Calculations on a defect pair of silicon-site vanadium and hydrogen at an interstitial site in 4H-SiC (P6_3mc, hexagonal) (4H polytype, charge +2, on the Si site with 4 C at 1.88 to 1.89 Å, atom: V with 4 C at 1.89 to 2.06 Å, 1 H at 1.93 Å and 3 Si at 2.52 Å, part of the defect) with HSE06 ΔSCF on r²SCAN geometries (remark: such values missed their lab check, which had only other elements) yield a core-level V 2p binding-energy shift relative to vanadium (V, not a vacancy) on Si's site at charge +1 of 0.40 eV.